Simulation summary

clean NiSi(010) (Pnma setting, b the shortest axis), surface Ni atom (bonded to 4 Si, and to Zr of the adsorbate; 0.1 Å below the adsorbate-free surface's top heavy atom) beside intact adsorbed Zr(NMe2)4, at a coverage of 0.44/nm²
functional: r2SCAN+rVV10
remark: the thin slab distorts; the surface is metastable, as it has a lower form; partly dissociated, with a bond stretched by over 18%
shortest Ni-Si bond distance: 2.21 angstrom
longest Ni–Si bond: 2.36 angstrom
surface–adsorbate Ni–Zr bond length: 2.98 angstrom